Calculated properties

We ran PBEsol on HSE06 geometries on the Al–Al complex (Al_Sn–Al_Sn) in rutile SnO2 [P4_2/mnm] (charge -1, spin 1/2, about Cs symmetry, nucleus: Sn with 6 O at 2.06 to 2.09 Å, 4.67 Å from the atom with the most spin) (remark: the isotropic part lacks core polarization) and found that its isotropic ¹¹⁹Sn hyperfine coupling a is 35.5 MHz and its axial ¹¹⁹Sn hyperfine coupling b (A∥ = a + 2b) is 0.56 MHz.